DFT results

an orthorhombic (Pca2_1) Hf0.5Zr0.5O2(001) ferroelectric capacitor with Ta-terminated TaN(111) electrodes at zero bias (8 cation layers thick, ordered alloy, rock-salt TaN strained to match the film, abrupt interfaces, single domain, polarization referenced to cubic fluorite, 1/2 extra N per outermost cation at the top interface, polarization pointing away from that interface) was studied in LDA on r2SCAN+rVV10 geometries (remark: the same calculation in HSE06 missed its lab check; an electrode reconstructed), where its electron barrier height for polarization directed away from the interface equals 0.83 eV, its electron barrier height for polarization directed toward the interface equals 1.54 eV, its φBp at the interface where P points from the electrode into the film equals 3.18 eV and its depth of the valence-band maximum below the electrode Fermi level (P toward the interface) equals 2.47 eV.

Within PBEsol on r2SCAN+rVV10 geometries, an MFM capacitor at V = 0 (film: Pca21 HfO2 (001), both electrodes: W (110)) (N = 8 cation planes, bcc W electrodes strained to the film lattice, abrupt monodomain model, P from the cubic (Fm-3m) fluorite reference, top interface modified by −1/2 O and +1/2 N per outermost cation, P toward the top interface) (remark: the same calculation in HSE06 missed its lab check) is found to have an electron barrier height for polarization directed away from the interface of 1.46 eV, an electron barrier height for polarization directed toward the interface of 1.18 eV, a φBp at the interface where P points from the electrode into the film of 2.91 eV and a depth of the valence-band maximum below the electrode Fermi level (P toward the interface) of 3.19 eV.

Within LDA on r2SCAN+rVV10 geometries, a shorted capacitor of polar (Pca21) Hf0.5Zr0.5O2 (111) between Ru(0001) electrodes (6 cation planes thick, ordered alloy, hcp Ru strained to fit the film, abrupt single-domain model, polarization counted from cubic fluorite, with Pt in place of the metal of the electrode's first plane at its top interface, polarized away from the top interface) (remark: the same calculation in HSE06 missed its lab check) is found to have an electron barrier height for polarization directed away from the interface of 1.98 eV, an electron barrier height for polarization directed toward the interface of 1.72 eV, a φBp at the interface where P points from the electrode into the film of 1.98 eV and a depth of the valence-band maximum below the electrode Fermi level (P toward the interface) of 2.25 eV.

an orthorhombic (Pca2_1) Hf0.5Zr0.5O2(001) ferroelectric capacitor with Ti-terminated TiN(111) electrodes at zero bias (8 cation layers, ordered alloy, rock-salt TiN pseudomorphic to the film, abrupt, single domain, P = 0 for cubic fluorite, electrode metal of the first plane at the top interface substituted by Nb, P pointing away from the top interface) was studied in PBEsol on r2SCAN+rVV10 geometries (remark: the same calculation in HSE06 missed its lab check; the film became distorted at an interface), where its electron barrier height for polarization directed away from the interface equals 0.84 eV, its electron barrier height for polarization directed toward the interface equals 0.33 eV, its φBp at the interface where P points from the electrode into the film equals 3.17 eV and its depth of the valence-band maximum below the electrode Fermi level (P toward the interface) equals 3.68 eV.

Within r2SCAN+rVV10, a shorted capacitor of wurtzite Zn0.67Mg0.33O (0001) between Hf(0001) electrodes (8 cation planes thick, ordered alloy with zigzag chains of the rarer cation, hcp Hf strained to fit the film, single domain) (remark: the same calculation in HSE06 missed its lab check; an interface reacted; a band edge is near the Fermi level in r2SCAN+rVV10, so carriers may spill into the film) is found to have an electron barrier height for polarization directed away from the interface of -0.47 eV, an electron barrier height for polarization directed toward the interface of -0.26 eV, a φBp at the interface where P points from the electrode into the film of 2.61 eV and a depth of the valence-band maximum below the electrode Fermi level (P toward the interface) of 2.40 eV.

an orthorhombic (Pca2_1) HfO2(001) ferroelectric capacitor with N-terminated TaN(111) electrodes at zero bias (NaCl-type TaN strained onto a film of 8 cation planes, sharp-interface monodomain model, polarization relative to the cubic CaF₂-type structure) was studied in LDA on r2SCAN+rVV10 geometries (remark: the same calculation in HSE06 missed its lab check; an electrode reconstructed), where its electron barrier height for polarization directed away from the interface equals 1.30 eV, its electron barrier height for polarization directed toward the interface equals 3.19 eV and its depth of the valence-band maximum below the electrode Fermi level (P toward the interface) equals 1.22 eV.

a short-circuited Ir(111)/wurtzite Al0.86Sc0.14N(0001)/Ir(111) capacitor (8 cation layers, ordered zigzag chains of the minority cation, mismatch taken up by straining the fcc Ir, abrupt interfaces, no domain walls) was studied in r2SCAN+rVV10 (remark: the same calculation in HSE06 missed its lab check), where its electron barrier height for polarization directed away from the interface equals 2.24 eV, its electron barrier height for polarization directed toward the interface equals 2.53 eV, its φBp at the interface where P points from the electrode into the film equals 1.68 eV and its depth of the valence-band maximum below the electrode Fermi level (P toward the interface) equals 1.39 eV.

a shorted capacitor of wurtzite Al0.67Sc0.33N (0001) between Ti-ended TiN(111) electrodes (8 cation planes thick, ordered alloy with zigzag chains of the rarer cation, rock-salt TiN strained to fit the film, abrupt single-domain model, with Mo in place of the metal of the electrode's first plane at its top interface, polarized toward the top interface) was studied in r2SCAN+rVV10 (remark: the same calculation in HSE06 missed its lab check; the electrode is strained by up to 5.6%), where its electron barrier height for polarization directed away from the interface equals 0.68 eV, its electron barrier height for polarization directed toward the interface equals 1.69 eV, its φBp at the interface where P points from the electrode into the film equals 2.69 eV and its depth of the valence-band maximum below the electrode Fermi level (P toward the interface) equals 1.68 eV.